Calculated properties

KBiHf2O6 (space group Amm2, #38) (+2.4% biaxial strain in the (001) plane) was studied in DFT-PBE (remark: doubtful), where its electron effective mass m* equals 1.14 m₀.
Na2ZnSe2 (space group Ibam, #72) was studied in DFT (LDA), where its electron effective mass m* equals 0.17 m₀.
Within PBE+D3, K5NaSe3 (space group P-62m) (on the lattice of K5AgSe3) is found to have an electron effective mass m* of 0.26 m₀.
Within GFN1-xTB (tight binding), GeSi2N4 (space group Pm, #6) (+3% uniaxial strain along [100], other dimensions held) is found to have an electron effective mass m* of 0.83 m₀.
Within r²SCAN+rVV10, Ge4STe3 (space group Pm) (+4.5% biaxial strain in the (010) plane) (remark: doubtful) is found to have an electron effective mass m* of 0.38 m₀.
Within rSCAN, ordered Sb2S1.5Se1.5 (space group P21/m, #11) (+1% biaxial strain in the (001) plane) is found to have an electron effective mass m* of 0.35 m₀.
Pb2SnTiO6 (space group P21/c, #14) (-1.5% biaxial strain in the (001) plane) was studied in DFT (LDA) (remark: doubtful), where its electron effective mass m* equals 0.66 m₀.
Within DFT-PBEsol, Pb2ZrTiO6 (space group R3m) (+1.6% biaxial strain in the (0001) plane) (remark: doubtful) is found to have an electron effective mass m* of 1.35 m₀.
Within DFT-PBEsol, TaNbO5 (space group P21/m) (+0.8% biaxial strain in the (001) plane) is found to have an electron effective mass m* of 0.62 m₀.
Within DFT-PBEsol, cristobalite-type boron orthophosphate is found to have an electron effective mass m* of 1.12 m₀.
Within DFT-PBE, InGaAlN3 (space group Imm2, #44) (+1.2% biaxial strain in the (001) plane) is found to have an electron effective mass m* of 0.13 m₀.
Experimentally, Si3N4 (amorphous) has an electron mass of 0.5 m_e (film, approximate value). Within DFT (LDA), α-trisilicon tetranitride is found to have an electron effective mass m* of 0.69 m₀.
Within PBE+D3(BJ), SiGe5N8 (space group Pm) (-1% biaxial strain in the (010) plane) is found to have an electron effective mass m* of 0.30 m₀.
Within DFT-PBEsol, sinoite (disilicon dinitride oxide) (-2.4% biaxial strain in the (001) plane, other dimensions held) is found to have an electron effective mass m* of 0.46 m₀.
Within DFT-PBEsol, spinel dimagnesium silicate (-2.4% uniaxial strain along [110]) is found to have an electron effective mass m* of 0.39 m₀.
Within DFT-PBE, Ca2Mg4AsBi3 (space group Cm) (-1.2% uniaxial strain along [001]) is found to have an electron effective mass m* of 0.06 m₀.
Within DFT (LDA), boron nitride (BN) (space group P-6m2, #187) is found to have an electron effective mass m* of 0.77 m₀.
YBiV2O8 (space group I-4, #82) was studied in DFT-r2SCAN, where its electron effective mass m* equals 2.32 m₀.
Within DFT-PBEsol, ordered KBeAs0.5Sb0.5 (space group P-6m2, #187) is found to have an electron effective mass m* of 0.45 m₀.
MnSiCO (space group Cm) (-1.5% biaxial strain in the (001) plane) was studied in DFT-PBE (remark: doubtful), where its electron effective mass m* equals 1.74 m₀.
Within DFT-PBEsol, ordered Mg0.5Cd0.5SnO3 (space group R3, #146) (+1% biaxial strain in the (0001) plane, other dimensions held) is found to have an electron effective mass m* of 0.21 m₀.
Within DFT-PBE, cubic caesium antimonide (at 1 GPa) is found to have an electron effective mass m* of 0.37 m₀.
orthorhombic cadmium metastannate (+1.5% uniaxial strain along [010]) was studied in DFT-r2SCAN, where its electron effective mass m* equals 0.19 m₀.
ordered CsSnCl1.5Br1.5 (space group P4mm, #99) was studied in PW91, where its electron effective mass m* equals 0.15 m₀.